otherwise H-covered Si(110), band of the scissor of SiH2 bonded to Ge and Si (one mode per cell) at the reacting site after the step Si2H6(g) → Si2H5* + H* (at two bonded surface atoms (bare Ge and bare Ge)), 1.3 nm² cell | PBEsol (remark: the product may have lower forms) | harmonic vibrational frequency: 858 cm^-1
alpha-cristobalite SiO2 (101) surface carrying 4.9 × 10¹⁴ single silanols/cm², band of the antisymmetric C-H stretch of CH2 bonded to two C (one mode per cell) at the reacting site after the step O-H* + Ru(EtCp)(dmpd) → O-Ru(EtCp)* + Hdmpd (dmpd = 2,4-dimethylpentadienyl), 1.6 nm² supercell | rev-vdW-DF2 (remark: such values missed their lab check in r2SCAN+rVV10; the product may have lower forms) | harmonic vibrational frequency: 2939 cm^-1